{"compound": "PbFCl-type calcium hydride chloride", "method": "HSE06", "magnetization M [μ_B/atom]": 0.00}
{"compound": "Li2NiF4", "space_group": "Imma", "method": "r²SCAN+U", "magnetization M [μ_B/atom]": 0.00}
{"compound": "rhombohedral PtBr₂ (platinum(II) bromide)", "space_group": "R3̄, No. 148", "method": "r²SCAN+rVV10", "magnetization M [μ_B/atom]": 0.00}
{"compound": "monoclinic MoBa₂O₃F₄", "space_group": "Cc, No. 9", "method": "r2SCAN", "magnetization M [μ_B/atom]": 0.00}
{"compound": "cubic ZnPtLi₂", "space_group": "F4̄3m, No. 216", "method": "PBEsol", "magnetization M [μ_B/atom]": 0.00}
{"compound": "AgNbS2", "space_group": "R-3m", "method": "r²SCAN+rVV10", "magnetization M [μ_B/atom]": 0.00}
{"compound": "orthorhombic C₃SeCl", "space_group": "Pma2, No. 28", "method": "r²SCAN+D4", "magnetization M [μ_B/atom]": 0.00}
{"compound": "Rb3Zr4Se8", "space_group": "R3m", "method": "r²SCAN+rVV10", "magnetization M [μ_B/atom]": 0.00}